Simulation summary

Formula  Case  Method  Remark  Result
a-SiO2 (4.1 OH/nm²)  reaction O-H* + Hf(MeCp)2Me(OMe) → O-Hf(MeCp)2(OMe)* + CH4 (Hf(MeCp)2Me(OMe) = methoxo(methyl)bis(methylcyclopentadienyl)hafnium) at a full inhibitor layer of trimethoxy(propyl)silane (bound by Si(nPr)(OMe)3 + H* → SiC5H13O2* + CH4O; 2.8 per nm²), less one molecule per cell,, surface cell area 1.45 nm²  optB88-vdW//r2SCAN+rVV10  not checked against measurements; one patch of a glass that a learned potential made; the separated products may be too high; the slab has a lower form  reaction energy (from the separated reactants to the separated products) -1.97 eV
the reaction SiH4* + Br* → SiH3* + HBr* on Si-terminated C49-TiSi2(021) (axes a < c < b)  -  rev-vdW-DF2  not checked against measurements  reaction energy (each species adsorbed separately) 0.60 eV
reaction Ru(acac)3* + H* → Ru(acac)2* + Hacac* on Al-terminated RuAl(100)  Hacac: acetylacetone (enol), acac: acetylacetonate  r2SCAN+rVV10//rev-vdW-DF2  this method puts whole depositions too far uphill  reaction energy (each species adsorbed separately) -4.24 eV
surface reaction CoCl2_ads → CoCl_ads + Cl_ads on CoAl(110), Al/Co termination  -  optB88-vdW//rev-vdW-DF2  this method puts whole depositions too far uphill; the program warned about an electronic state  reaction energy (each species adsorbed separately) -0.54 eV
(100) silicon with a 2×1 dimer reconstruction and every dimer atom singly H-terminated  etch step F2(g) → F (on a further Si and a further Si) + F (on a further Si), with the surface's Si-Si and Si-Si parted (the first reaction of F2 near the Si-O back bond of (*O)2(*SiH)SiH; O inserted in two of its back bonds), cell area 1.18 nm²  rev-vdW-DF2//r2SCAN+rVV10  not checked against measurements  reaction energy (from the separated reactants to the product) -5.38 eV
the reaction AlH(CH3)2I* → Al(CH3)2I* + H* on Al-terminated Al3Ta(110)  -  RPBE//rev-vdW-DF2  this method puts whole depositions too far uphill  reaction energy (each species adsorbed separately) 0.27 eV
amorphous Si40C44H60 (SiC:H, [H] = 42 at.%)  reaction Si-CH3 + NH3 → Si-NH2 + CH4 of one molecule with one Si-CH3 bond, single typical site, bond length 1.88 Å, first shell of target Si: 4 C, of leaving C: 3 H and 1 Si, angles to the bond at C: 106°, 108°, 120°  PBE0-D3(BJ) on r2SCAN+rVV10 geometries  the same calculation in r2SCAN+rVV10 missed its lab check on reaction energies; the glass is a bond-switching model  reaction energy (from the free gas and the empty glass, with the by-product removed to the gas, negative if favourable) -0.65 eV
surface reaction BF_ads + H_ads → HF_ads + B_ads on Rh(111)  -  RPBE//rev-vdW-DF2  not checked against measurements  reaction energy (each species adsorbed separately) 2.08 eV
*CH2CCH → *CHCCH + *H over Cu(111)  -  r2SCAN+rVV10//rev-vdW-DF2  not checked against measurements  reaction energy (each species adsorbed separately) 0.45 eV
surface reaction CH3CHCHC(CH3)O_ads → CH3CCHC(CH3)O_ads + H_ads on IrAl(110), Al/Ir termination  -  optB88-vdW//rev-vdW-DF2  not checked against measurements  reaction energy (each species adsorbed separately) -0.05 eV
surface reaction SiClF_ads → SiCl_ads + F_ads on NiSi(111), Ni/Si termination  -  rev-vdW-DF2  not checked against measurements  reaction energy (each species adsorbed separately) -0.76 eV
OH-containing amorphous SiO2 (OH/Si molar ratio 1/6, cell composition Si36O75H6)  reaction Si-O + H2 → Si-H + H-O of one molecule with one Si-O bond, 3 typical bonds, averaged  rev-vdW-DF2 on r2SCAN+rVV10 geometries  the same calculation in r2SCAN+rVV10 missed its lab check on reaction energies; the glass is a bond-switching model  reaction energy (from the free gas and the empty glass, negative if favourable) 1.20 eV
non-crystalline Hf2Si2O5N2  reaction Hf-N + NH3 → Hf-NH2 + H-N of one molecule with one Hf-N bond, at one 2.01 Å bond picked for a low transition state and for a low product, with the attacked Hf bonded to 4 O and 2 N, and the leaving N to 2 Si and 1 Hf at angles of 121° and 138° to the bond  r2SCAN on r2SCAN+rVV10 geometries  the same calculation in r2SCAN+rVV10 missed its lab check on reaction energies; a learned potential made the glass; other bonds change too; the search is unsure in glasses with a metal; the attacked bond doesn't fully break  reaction energy (from the free gas and the empty glass, negative if favourable) -1.20 eV
a-HfO2 (6.7 OH/nm²)  reaction O-H* + HfI4 → O-HfI3* + HI at a full inhibitor layer of trimethoxy(propyl)silane (bound by Si(nPr)(OMe)3 + H* → SiC5H13O2* + CH4O; 2.5 per nm²), less one molecule per cell,, surface cell area 1.19 nm²  ωB97M-V//r2SCAN+rVV10  not checked against measurements; one patch of a glass that a learned potential made  reaction energy (from the separated reactants to the separated products) -1.23 eV
surface reaction SiCl2I2_ads → SiCl2I_ads + I_ads on CoSi(100), Co/Si termination  -  optB88-vdW//rev-vdW-DF2  not checked against measurements; an adsorbed state has a lower form, perhaps behind a barrier  reaction energy (each species adsorbed separately) -1.51 eV
the reaction Ni(tmeda)Cl* → NiCl* + tmeda* on Si-terminated NiSi2(111)  tmeda: tetramethylethylenediamine  RPBE//rev-vdW-DF2  this method puts whole depositions too far uphill  reaction energy (each species adsorbed separately) -0.04 eV
pristine W(110)  reaction [C8H20NSi]* + HfCl4 → Cl* + [C8H20NSi]HfCl3* at a full inhibitor layer of butyl(dimethylamino)dimethylsilane (bound by SiMe2(nBu)(NMe2) → SiC8H20N* + ½ H2; 2.0 per nm²), surface cell area 1.48 nm²  rev-vdW-DF2//r2SCAN+rVV10  not checked against measurements  reaction energy (from the separated reactants to the adsorbed products) 0.50 eV
amorphous SiBCN with 8% H (modelled as Si28B24N54C8H10)  reaction B-C + H2O → B-OH + H-C of one molecule with one B-C bond, at one 1.55 Å bond picked as typical, with the attacked B bonded to 2 N and 1 C, and the leaving C to 2 B and 2 Si at angles of 99°, 111° and 118° to the bond  PBE0-D3(BJ) on r2SCAN+rVV10 geometries  the same calculation in r2SCAN+rVV10 missed its lab check on reaction energies; the glass is a bond-switching model; this glass's gap and easiest reactions may be those of defects  reaction energy (from the free gas and the empty glass, negative if favourable) -0.09 eV
amorphous Al2O3 with 7.2 OH per nm²  reaction [C2H5O]* + Mo(NtBu)2(NMe2)2 → NMe2* + [C2H5O]Mo(NtBu)2(NMe2) (Mo(NtBu)2(NMe2)2 = bis(tert-butylimido)bis(dimethylamido)molybdenum) at a full inhibitor layer of ethanol (bound by EtOH + OH* → C2H5O* + H2O; 5.4 per nm²), less one molecule per cell,, 1.11 nm² cell  rev-vdW-DF2//r2SCAN+rVV10  not checked against measurements; one patch of a glass that a learned potential made; the slab has a lower form  reaction energy (from the separated reactants to the separated products) 0.37 eV
the reaction Ti(HN(CH3)2)(NH2)(Cp)* → Ti(NH2)(Cp)* + HN(CH3)2* on N/Ti-terminated TiN(100)  -  rev-vdW-DF2  this method puts whole depositions too far uphill  reaction energy (each species adsorbed separately) -0.41 eV
bare SrO-terminated tetragonal SrTiO3(001)  etch step *OH + *OH → *O + H2O(g) (H2O forming from OH and a neighbouring OH; once the site has reacted with 2 HBr), 1.21 nm² supercell  HSE06-D3(BJ)//r2SCAN+rVV10  not checked against measurements; the initial surface may have a lower form; the product is barely a minimum  reaction energy (to the adsorbed products, before desorption) 0.43 eV
bare Pt(111)  reaction MoOCl4 → MoOCl3* + Cl*, 1.07 nm² cell  RPBE//r2SCAN+rVV10  not checked against measurements; its electronic state is in doubt  reaction energy (from the separated reactants to the adsorbed products) -0.03 eV
fluorosilicate glass (SiOF) with 7% F (modelled as Si36F8O68)  reaction Si-O + HF → Si-F + H-O of one molecule with one Si-O bond, mean over 3 typical bonds  rev-vdW-DF2 on r2SCAN+rVV10 geometries  the same calculation in r2SCAN+rVV10 missed its lab check on reaction energies; the glass is a bond-switching model  reaction energy (from the free gas and the empty glass, negative if favourable) 0.03 eV
*SiCl(CH3)2 → *Si(CH3)2 + *Cl over Co(0001)  -  RPBE//rev-vdW-DF2  not checked against measurements  reaction energy (each species adsorbed separately) -0.31 eV